ilmenite-type ZnSiO3 [R-3, #148] (-2.25% uniaxial deformation along [1-100]) was studied in MACE-MPA-0 (machine-learned potential) (remark: without LO-TO splitting), where its top optical phonon equals 769 cm⁻¹.
Within SevenNet-l3i5 (machine-learned potential), VCrIr3Mn3 [P-6m2, #187] (+1% uniaxial deformation along [11-20]) (remark: without LO-TO splitting) is found to have a top optical phonon of 321 cm⁻¹.
BeCdHgS3 [P3m1] was studied in GGA-PBEsol (remark: without LO-TO splitting), where its top optical phonon equals 600 cm⁻¹.
TiV2C2 [R-3m, #166] was studied in HSE06 (remark: without LO-TO splitting), where its top optical phonon equals 704 cm⁻¹.
Ag2HgSnS4 [I-42m, #121] (+1% uniaxial deformation along [001]) was studied in MACE-MPA-0 (machine-learned potential) (remark: without LO-TO splitting), where its top optical phonon equals 299 cm⁻¹.
Within PET-OMat-S (machine-learned potential), Zr3TiBi2As2 [P3m1, #156] (remark: without LO-TO splitting) is found to have a top optical phonon of 267 cm⁻¹.
Within GGA-PBEsol, CsRbAuF6 [Cm, #8] ((010) in-plane biaxial strain of +2%) (remark: without LO-TO splitting) is found to have a top optical phonon of 568 cm⁻¹.
MgHg3SSe2Te [Cm, #8] ((100) in-plane biaxial strain of +2.4%) was studied in SevenNet-l3i5+D3(BJ) (machine-learned potential) (remark: without LO-TO splitting), where its top optical phonon equals 296 cm⁻¹.